Q: What does transition-state theory on r2SCAN+rVV10 give for bis(cyclopentadienyl)ruthenium adsorbed on bare amorphous HfO2 (1.19 nm² cell, gas at 10 Pa) (remark: one patch of a glass that a learned potential made)?
A: The log10(θ) at adsorption-desorption equilibrium for the intact molecule, 250 °C, reactions ignored is -2.0.

Task: estimate the transition-state theory on HSE06-D3(BJ)//r2SCAN+rVV10 result for H2 adsorbed on wurtzite CoO(0001) with 5.7 bridging OH per nm² (a model of cobalt's native oxide), carrying the product of O-H* + RuCpEt(CO)2 → O-RuEt(CO)2* + CpH (1.40 nm² periodic slab model) (remark: not checked against measurements).
Answer: Arrhenius activation energy E_a,des for desorption of the intact molecule, T = 250 °C 0.05 eV, log10 of the rate coefficient for molecular desorption in s⁻¹ at 150 °C 12.5, log10 of the rate coefficient for molecular desorption in s⁻¹ at 250 °C 12.6, log10 of the rate coefficient for molecular desorption in s⁻¹ at 350 °C 12.7 and log10 of the rate coefficient for molecular desorption in s⁻¹ at 450 °C 12.7

Q: What does r2SCAN+rVV10 give for triisobutylaluminium adsorbed on a full inhibitor layer of butanethiol (bound by BuSH → C4H9S* + ½ H2; 6.1 per nm²), less one molecule per cell, on bare W(110) surface (1.48 nm² periodic slab model) (remark: the reference layer relaxed to a lower form)?
A: The interatomic distance of the closest molecule–inhibitor hydrogen–hydrogen pair is 2.19 Å, the height of the precursor's Al relative to the undisturbed layer's topmost non-H atom is 3.1 Å and the net Bader charge of the adsorbed molecule is 0.01 e.

Q: What does transition-state theory on optB88-vdW//r2SCAN+rVV10 give for tricarbonyl(trimethylenemethane)ruthenium adsorbed on (0001)-oriented β-Si3N4 surface exposing 6.0 Si-H sites/nm² and 6.0 NH sites/nm² (1.50 nm² periodic slab model) (remark: not checked against measurements)?
A: The Arrhenius activation energy E_a,des for desorption of the intact molecule, T = 250 °C is 0.54 eV, the log10 of the rate coefficient for molecular desorption in s⁻¹ at 150 °C is 10.5, the log10 of the rate coefficient for molecular desorption in s⁻¹ at 250 °C is 11.8, the log10 of the rate coefficient for molecular desorption in s⁻¹ at 350 °C is 12.6 and the log10 of the rate coefficient for molecular desorption in s⁻¹ at 450 °C is 13.2.

Task: estimate the optB88-vdW//r2SCAN+rVV10 result for the reaction Mo(CO)6 → Mo(CO)5* + CO* at a full inhibitor layer of thiophene (bound by thiophene → C4H3S* + ½ H2; 3.9 per nm²), less one molecule per cell, on clean TiN(100) (1.78 nm² periodic slab model) (remark: not checked against measurements; other bonds change too; the inhibitors move aside, over an unknown barrier).
Answer: reaction energy from the separated reactants to the adsorbed products -1.02 eV

Task: estimate the transition-state theory on optB88-vdW//r2SCAN+rVV10 result for the reaction [C5H4N]* + HfCp2Me2 → Me* + [C5H4N]Hf(C5H5)2Me* (HfCp2Me2 = bis(cyclopentadienyl)dimethylhafnium) at a full inhibitor layer of pyridine (bound by pyridine → C5H4N* + ½ H2; 4.7 per nm²) on bare Cu(111) (1.48 nm² cell, gas at 10 Pa) (remark: not checked against measurements; from a constrained structure, not a true saddle; the final products' energy is unknown; with estimated vibrations).
Answer: log10 of the net rate per site in s⁻¹ at 150 °C, for this reaction in the absence of competing ones -55.9, log10 of the net rate per site in s⁻¹ at 250 °C, for this reaction in the absence of competing ones -45.6 and log10 of the net rate per site in s⁻¹ at 350 °C, for this reaction in the absence of competing ones -38.5

Task: estimate the transition-state theory on optB88-vdW//r2SCAN+rVV10 result for the reaction AlEt3 → AlEt2* + Et* (AlEt3 = triethylaluminium) at a full inhibitor layer of butanethiol (bound by BuSH → C4H9S* + ½ H2; 5.7 per nm²) on bare Ru(0001) surface (1.57 nm² supercell, gas pressure 10 Pa) (remark: not checked against measurements; from a constrained structure, not a true saddle; the inhibitors move aside, over an unknown barrier; with estimated vibrations).
Answer: log10 k_fwd (k_fwd in s⁻¹, adsorbed reactant) at 250 °C -26.1

Task: estimate the transition-state theory on HSE06-D3(BJ)//r2SCAN+rVV10 result for MoOCl4 adsorbed on amorphous SiO2 with 4.1 F per nm² (1.45 nm² cell) (remark: not checked against measurements; one patch of a glass that a learned potential made; the slab has a lower form).
Answer: Arrhenius activation energy E_a,des for desorption of the intact molecule, T = 250 °C 0.77 eV, log10 of the rate coefficient for molecular desorption in s⁻¹ at 150 °C 7.8, log10 of the rate coefficient for molecular desorption in s⁻¹ at 250 °C 9.5, log10 of the rate coefficient for molecular desorption in s⁻¹ at 350 °C 10.7 and log10 of the rate coefficient for molecular desorption in s⁻¹ at 450 °C 11.5